DFT results

crystal & space group & method & result \\
\hline
orthorhombic Sr$_{2}$InSn$_{6}$ & Immm & r2SCAN & states at the Fermi level per eV per atom of its element (Sr 4d) 0.27; states at the Fermi level per eV per atom of its element (In 5s) 0.18; states at the Fermi level per eV per atom of its element (In 5p) 0.45; states at the Fermi level per eV per atom of its element (Sn 5s) 0.060; states at the Fermi level per eV per atom of its element (Sn 5p) 0.28 \\
tetragonal YPd$_{3}$Ga$_{4}$ & P4/mmm & r2SCAN & states at the Fermi level per eV per atom of its element (Y 4d) 0.76; states at the Fermi level per eV per atom of its element (Pd 4d) 0.23; states at the Fermi level per eV per atom of its element (Ga 4s) 0.071; states at the Fermi level per eV per atom of its element (Ga 4p) 0.40 \\
Ag2Au4In & I4/mmm & r2SCAN & states at the Fermi level per eV per atom of its element (Ag 4d) 0.046; states at the Fermi level per eV per atom of its element (Au 5d) 0.080; states at the Fermi level per eV per atom of its element (In 5s) 0.18; states at the Fermi level per eV per atom of its element (In 5p) 0.43 \\
rhombohedral Mg$_{2}$InTi$_{3}$S$_{8}$ & R-3m & r2SCAN & states at the Fermi level per eV per atom of its element (In 5s) 0.012; states at the Fermi level per eV per atom of its element (In 5p) 0.004; states at the Fermi level per eV per atom of its element (Ti 3d) 0.51; states at the Fermi level per eV per atom of its element (S 3p) 0.026 \\
monoclinic AuInP$_{2}$ & C2/m & r2SCAN & states at the Fermi level per eV per atom of its element (Au 5d) 0.056; states at the Fermi level per eV per atom of its element (In 5s) 0.12; states at the Fermi level per eV per atom of its element (In 5p) 0.25; states at the Fermi level per eV per atom of its element (P 3p) 0.13 \\
hexagonal EuHgPb & P6$_{3}$mc & r2SCAN & states at the Fermi level per eV per atom of its element (Eu 5d) 0.18; states at the Fermi level per eV per atom of its element (Eu 4f) 0.080; states at the Fermi level per eV per atom of its element (Hg 5d) 0.010; states at the Fermi level per eV per atom of its element (Pb 6s) 0.016; states at the Fermi level per eV per atom of its element (Pb 6p) 0.13 \\
tetragonal Cu$_{5}$GaP & P4/mmm & r2SCAN & states at the Fermi level per eV per atom of its element (Cu 3d) 0.13; states at the Fermi level per eV per atom of its element (Ga 4s) 0.091; states at the Fermi level per eV per atom of its element (Ga 4p) 0.47; states at the Fermi level per eV per atom of its element (P 3p) 0.45 \\
Pu3Au4Zn2 & C2/m & r2SCAN & states at the Fermi level per eV per atom of its element (Pu 6d) 0.61; states at the Fermi level per eV per atom of its element (Pu 5f) 0.99; states at the Fermi level per eV per atom of its element (Au 5d) 0.051; states at the Fermi level per eV per atom of its element (Zn 3d) 0.005 \\
monoclinic KMoBr$_{6}$ & C2/c & r2SCAN+U+rVV10 & states at the Fermi level per eV per atom of its element (Mo 4d) 0.11; states at the Fermi level per eV per atom of its element (Br 4p) 0.096 \\
monoclinic K$_{3}$Ag$_{2}$PuBr$_{9}$ & C2/m & r2SCAN+U & states at the Fermi level per eV per atom of its element (Ag 4d) 0.41; states at the Fermi level per eV per atom of its element (Pu 6d) 0.027; states at the Fermi level per eV per atom of its element (Pu 5f) 2.82; states at the Fermi level per eV per atom of its element (Br 4p) 0.23 \\
Ti5Si3C & P63/mcm & r2SCAN & states at the Fermi level per eV per atom of its element (Ti 3d) 0.86; states at the Fermi level per eV per atom of its element (Si 3p) 0.11; states at the Fermi level per eV per atom of its element (C 2p) 0.18 \\
hexagonal AlZr$_{4}$N$_{2}$S & P-6m2 & r2SCAN & states at the Fermi level per eV per atom of its element (Al 3p) 0.19; states at the Fermi level per eV per atom of its element (Zr 4d) 0.54; states at the Fermi level per eV per atom of its element (N 2p) 0.072; states at the Fermi level per eV per atom of its element (S 3p) 0.047 \\
cubic Ti$_{6}$Ir$_{7}$Al$_{16}$ & Fm-3m & r2SCAN & states at the Fermi level per eV per atom of its element (Ti 3d) 1.35; states at the Fermi level per eV per atom of its element (Ir 5d) 0.39; states at the Fermi level per eV per atom of its element (Al 3p) 0.28 \\
hexagonal Y$_{3}$N$_{2}$S & P6$_{3}$/mmc & r2SCAN & states at the Fermi level per eV per atom of its element (Y 4d) 0.34; states at the Fermi level per eV per atom of its element (N 2p) 0.028; states at the Fermi level per eV per atom of its element (S 3p) 0.030 \\
monoclinic Sr$_{8}$PtIn$_{2}$ & C2/m & r2SCAN & states at the Fermi level per eV per atom of its element (Sr 4d) 0.62; states at the Fermi level per eV per atom of its element (Pt 5d) 0.092; states at the Fermi level per eV per atom of its element (In 5s) 0.019; states at the Fermi level per eV per atom of its element (In 5p) 0.72 \\
orthorhombic La$_{2}$RhPdGe$_{4}$ & Amm2 & r2SCAN & states at the Fermi level per eV per atom of its element (La 5d) 0.58; states at the Fermi level per eV per atom of its element (La 4f) 0.096; states at the Fermi level per eV per atom of its element (Rh 4d) 0.47; states at the Fermi level per eV per atom of its element (Pd 4d) 0.30; states at the Fermi level per eV per atom of its element (Ge 4s) 0.070; states at the Fermi level per eV per atom of its element (Ge 4p) 0.35 \\